{"formula": "Zn3CdMgS5", "sg": "R3m, rhombohedral", "xc": "DFT (LDA)", "remark": "doubtful: it includes the strain energy of another functional's geometry", "ΔHf [eV atom⁻¹]": -0.93}
{"formula": "Al6PAs5", "sg": "Pm, monoclinic", "case": "-1.5% biaxial strain in the (001) plane", "xc": "GFN1-xTB (tight binding)", "elastic strain energy [meV atom⁻¹]": 4.245, "average of the two in-plane principal stresses (tension taken as positive) [GPa]": -2.145}
{"formula": "NiCoFe2", "sg": "Pmmm, orthorhombic", "case": "-0.5% uniaxial strain along [010]", "xc": "DFT-PBEsol", "longest Co–neighbour distance in the first coordination sphere [Å]": 2.509}
{"formula": "SbFeO3", "sg": "R3c, rhombohedral", "xc": "PET-OMat-S (machine-learned potential)", "K0 [GPa]": 52}
{"formula": "Cd2SeTe", "sg": "P4/mmm, tetragonal", "case": "at 1.5 GPa", "xc": "DFT (LDA)", "K0 [GPa]": 75}
{"formula": "MoCrN2", "sg": "P3m1, trigonal", "case": "-1% biaxial strain in the (0001) plane", "xc": "DFT-PBEsol", "computed band gap [eV]": 0.00}
{"formula": "Mg2AsI", "sg": "R3m, rhombohedral", "case": "+1.5% biaxial strain in the (0001) plane", "xc": "PBE+D3(BJ)", "elastic strain energy [meV atom⁻¹]": 3.518, "average of the two in-plane principal stresses (tension taken as positive) [GPa]": 1.193}
{"formula": "NbErO4", "sg": "I-4m2, tetragonal", "case": "+2% biaxial strain in the (001) plane, other dimensions held", "xc": "SevenNet-l3i5 (machine-learned potential)", "elastic strain energy [meV atom⁻¹]": 13.78, "average of the two in-plane principal stresses (tension taken as positive) [GPa]": 7.035}